Computed values

Crystal & Symmetry & System & Method & Remark & Result \\
\hline
rock-salt MgO & - & defect pair of substitutional B on the Mg site and an O monovacancy & PBE0 & B_Mg–v_O can rearrange into a lower defect & (3+/2+) triple donor level above the valence band 3.11 eV; (2+/+) double donor level above the valence band 4.24 eV; (+/0) donor level above the valence band 5.70 eV; (0/−) acceptor level above the valence band 6.14 eV \\
Zr$_2$N$_2$Se & P6$_3$/mmc, hexagonal & substitutional Al on the Zr site & DD-RSH-CAM & - & (0/−) acceptor level above the valence band 0.01 eV; (0/−) acceptor level below the conduction band 1.19 eV \\